Computed values

HSE06+D3 run on ordered CdSe0.5S0.5 (P-4m2) finished: bulk modulus in HSE06 = 61 GPa, shear modulus in HSE06 = 16 GPa, Young's modulus in HSE06 = 44 GPa, mean sound speed = 1.958 km/s, shear modulus of the softest plane and direction = 8.7 GPa
HSE06 run on ordered InSb0.125As0.875 (F-43m) finished: bulk modulus in HSE06 = 54 GPa, shear modulus in HSE06 = 29 GPa, Young's modulus in HSE06 = 73 GPa
HSE06 run on Mg5Se4S (Immm) finished: bulk modulus in HSE06 = 68.2 GPa, shear modulus in HSE06 = 47 GPa, Young's modulus in HSE06 = 115 GPa
HSE06 run on VO (Pmmn) finished: bulk modulus in HSE06 = 181 GPa, shear modulus in HSE06 = 104.2 GPa, Young's modulus in HSE06 = 262 GPa